Computed values

Calculations on tetragonal In<sub>2</sub>MgTe<sub>4</sub> (space group I-4) (gap: HSE06, wavelength: 589, thickness: 500) with r2SCAN+rVV10 with independent particles and HSE06's gap, at long wavelengths yield a static refractive index in the independent-particle approximation of 2.76 and a static birefringence Δn (IPA) of 0.021.